Computed values

formula; symmetry; system; functional; remark; result
trigonal Hg3Cd2MgTe6; P3m1; -; r²SCAN; -; theoretical minimum direct band gap 0.257 eV
monoclinic Li4H2O2BrCl; Pm; -; EV93; -; theoretical minimum direct band gap 4.824 eV
Na4SSe; P4/mmm; -; r²SCAN; -; theoretical minimum direct band gap 2.849 eV
Cd2HgMgSe4; Pmm2; -; HSE; -; theoretical minimum direct band gap 1.377 eV
K3RbGe2As4; Cm; +2% uniaxial strain along [100], other dimensions held; DD-r²SCANH; -; theoretical minimum direct band gap 2.178 eV
orthorhombic CuRbO2; Cmcm; constrained to the CsCuO2 lattice; HSE; -; theoretical minimum direct band gap 3.343 eV
rhombohedral GaSiP; R3m; -; HSE; -; theoretical minimum direct band gap 2.083 eV
rhombohedral TiCdN2; R-3m; constrained to the CdHfN2 lattice; GGA-PBEsol; -; theoretical minimum direct band gap 0.983 eV
Cu2ZnSnSeTe3; Cm; +3% biaxial strain in the (001) plane; HSE; doubtful; theoretical minimum direct band gap 0.438 eV
monoclinic PbSnS2; Pm; -; HSE; doubtful: the cells may differ in a second way, such as a distortion that only some of them made, so their differences needn't come from the stated change; theoretical minimum direct band gap 1.541 eV
AgHg2AlTe4; I-42m; -; GGA-PBEsol; doubtful: the gap is so narrow that the bands may be crossed or inverted; theoretical minimum direct band gap 0.133 eV
YLiSTe; R-3m; -; GGA-PBEsol; -; theoretical minimum direct band gap 2.219 eV
orthorhombic SrBa2S3; Immm; -; HSE; -; theoretical minimum direct band gap 3.358 eV
Al4CN2O; I-42m; -; r²SCAN+D4; -; theoretical minimum direct band gap 3.034 eV
orthorhombic Sn2CaSrO6; Imm2; constrained to the SrPbSn2O6 lattice; HSE; -; theoretical minimum direct band gap 3.391 eV
HfTiSn2C4; P3m1; -2% biaxial strain in the (11-20) plane; mBJ; -; theoretical minimum direct band gap 1.895 eV
rhombohedral NbLaBa2O6; R-3; (0001) plane strained biaxially by +0.8%; HISS+SOC; -; theoretical minimum direct band gap 5.422 eV
tetragonal Zn4HgTe5; I-4m2; at a pressure of 8 GPa; GGA-PBEsol; -; theoretical minimum direct band gap 1.181 eV
tetragonal In2Ba3O6; I4/mmm; -; optB88-vdW; -; theoretical minimum direct band gap 1.452 eV
monoclinic TiLa2MgO6; C2/m; +2.4% strain applied along the [001] axis; vdW-DF-cx; -; theoretical minimum direct band gap 3.295 eV
cubic NbAlPb2O6; Fm-3m; -; HSE; -; "theoretical minimum direct band gap 3.744 eV; hole eff. mass (directional harmonic avg.) 0.424 m0"
tetragonal Zn3BeO4; I-42m; at a pressure of 5 GPa; TASK; -; theoretical minimum direct band gap 3.034 eV
orthorhombic ZnHgSSe; Pmm2; -; r²SCAN+D4; -; theoretical minimum direct band gap 0.529 eV
K2Mg2Si2O7; P-31m; at 3 GPa; HSE; -; theoretical minimum direct band gap 7.261 eV